Calculated properties

crystal	symmetry	theory	result
ScNi2B2	C2/c	r2SCAN	average QTAIM charge of Sc 1.69 e; average QTAIM charge of Ni -0.34 e; average QTAIM charge of B -0.51 e
SrMg3GeN4	Cm	r2SCAN	average QTAIM charge of Sr 1.49 e; average QTAIM charge of Mg 1.68 e; average QTAIM charge of Ge 1.88 e; average QTAIM charge of N -2.10 e
Ti2Fe2CoIrGa2	P-4m2	r2SCAN	average QTAIM charge of Ti 1.42 e; average QTAIM charge of Fe -0.36 e; average QTAIM charge of Co -0.81 e; average QTAIM charge of Ir -1.65 e; average QTAIM charge of Ga 0.18 e
Sc5AuGa4	P4/mmm	r2SCAN	average QTAIM charge of Sc 1.44 e; average QTAIM charge of Au -1.72 e; average QTAIM charge of Ga -1.37 e
Li3SrTcN3	R-3	r2SCAN	average QTAIM charge of Li 0.86 e; average QTAIM charge of Sr 1.45 e; average QTAIM charge of Tc 1.10 e; average QTAIM charge of N -1.72 e
RbAlThS4	P21/m	r2SCAN+rVV10	average QTAIM charge of Rb 0.85 e; average QTAIM charge of Al 2.35 e; average QTAIM charge of Th 2.40 e; average QTAIM charge of S -1.40 e
SrCrF5	C2/c	r2SCAN+U	average QTAIM charge of Sr 1.75 e; average QTAIM charge of Cr 2.08 e; average QTAIM charge of F -0.77 e
SrFe2(SO3)4	P2/m	r2SCAN+U	average QTAIM charge of Sr 1.72 e; average QTAIM charge of Fe 2.01 e; average QTAIM charge of S 2.64 e; average QTAIM charge of O -1.36 e
Ta2Nb5Cr	Pbam	r2SCAN	average QTAIM charge of Ta -0.10 e; average QTAIM charge of Nb 0.08 e; average QTAIM charge of Cr -0.21 e
Sr2Zn3	Cmcm	r2SCAN	average QTAIM charge of Sr 1.29 e; average QTAIM charge of Zn -0.86 e
VMo2Ge	P42/mmc	r2SCAN	average QTAIM charge of V 0.71 e; average QTAIM charge of Mo 0.06 e; average QTAIM charge of Ge -0.82 e
Pd(BF4)F	P4/n	r2SCAN	average QTAIM charge of Pd 1.41 e; average QTAIM charge of B 2.52 e; average QTAIM charge of F -0.79 e
TiRuTe	F-43m	r2SCAN	average QTAIM charge of Ti 1.39 e; average QTAIM charge of Ru -1.02 e; average QTAIM charge of Te -0.37 e
CaPd6Ga12	R-3m	r2SCAN	average QTAIM charge of Ca 1.43 e; average QTAIM charge of Pd -0.75 e; average QTAIM charge of Ga 0.26 e
Pt2Ag4Au3	C2/m	r2SCAN	average QTAIM charge of Pt -0.23 e; average QTAIM charge of Ag 0.23 e; average QTAIM charge of Au -0.15 e
Ba2FePdO6	Fm-3m	r2SCAN+U	average QTAIM charge of Ba 1.59 e; average QTAIM charge of Fe 1.92 e; average QTAIM charge of Pd 1.53 e; average QTAIM charge of O -1.11 e
Mg5Pd4Ga	P4/mmm	r2SCAN	average QTAIM charge of Mg 1.58 e; average QTAIM charge of Pd -1.66 e; average QTAIM charge of Ga -1.26 e
TiNiIrZn	I-4m2	r2SCAN	average QTAIM charge of Ti 1.52 e; average QTAIM charge of Ni -0.32 e; average QTAIM charge of Ir -1.43 e; average QTAIM charge of Zn 0.24 e
Ca5Pu3N8	R-3m	r2SCAN	average QTAIM charge of Ca 1.45 e; average QTAIM charge of Pu 2.04 e; average QTAIM charge of N -1.68 e
Y2Au2Zn	P4/mbm	r2SCAN	average QTAIM charge of Y 1.76 e; average QTAIM charge of Au -1.60 e; average QTAIM charge of Zn -0.32 e
Cs2TlI3	Immm	r2SCAN+rVV10	average QTAIM charge of Cs 0.81 e; average QTAIM charge of Tl 0.62 e; average QTAIM charge of I -0.74 e
BaPdV2O8	P-3	r2SCAN	average QTAIM charge of Ba 1.69 e; average QTAIM charge of Pd 1.65 e; average QTAIM charge of V 2.24 e; average QTAIM charge of O -0.98 e
CrSnRuO6	P42nm	r2SCAN+U	average QTAIM charge of Cr 1.96 e; average QTAIM charge of Sn 2.61 e; average QTAIM charge of Ru 2.17 e; average QTAIM charge of O -1.12 e
Pr3UO6Cl3	P63/m	r2SCAN	average QTAIM charge of Pr 2.25 e; average QTAIM charge of U 2.91 e; average QTAIM charge of O -1.23 e; average QTAIM charge of Cl -0.76 e
RaZnO2	P3121	r2SCAN	average QTAIM charge of Ra 1.58 e; average QTAIM charge of Zn 1.21 e; average QTAIM charge of O -1.39 e
WMoTe2Se2	P-3m1	r2SCAN+rVV10	average QTAIM charge of W 1.20 e; average QTAIM charge of Mo 0.63 e; average QTAIM charge of Te -0.31 e; average QTAIM charge of Se -0.61 e
MgAg8In2	C2/m	r2SCAN	average QTAIM charge of Mg 1.57 e; average QTAIM charge of Ag -0.28 e; average QTAIM charge of In 0.35 e
RbLi2Au2Sb2	R-3m	r2SCAN+rVV10	average QTAIM charge of Rb 0.76 e; average QTAIM charge of Li 0.87 e; average QTAIM charge of Au -0.87 e; average QTAIM charge of Sb -0.38 e
Ti2PdC	P63/mmc	r2SCAN	average QTAIM charge of Ti 1.55 e; average QTAIM charge of Pd -1.09 e; average QTAIM charge of C -2.00 e
V(BF4)2	C2/c	r2SCAN+U	average QTAIM charge of V 1.68 e; average QTAIM charge of B 2.52 e; average QTAIM charge of F -0.84 e
YNi6Sn6	Immm	r2SCAN	average QTAIM charge of Y 1.54 e; average QTAIM charge of Ni -0.31 e; average QTAIM charge of Sn 0.05 e
Fr2SiTe3	C2/m	r2SCAN+rVV10	average QTAIM charge of Fr 0.78 e; average QTAIM charge of Si 0.95 e; average QTAIM charge of Te -0.84 e